DFT results

Q: What does DFT-PBEsol give for CdZn4Se4Te in Imm2?
A: The elastic-constant Debye temperature T$_D$ is 238.1 K.

Task: estimate the DFT-PBEsol result for Ti$_2$TaSn in No. 40.
Answer: elastic-constant Debye temperature T$_D$ 258.1 K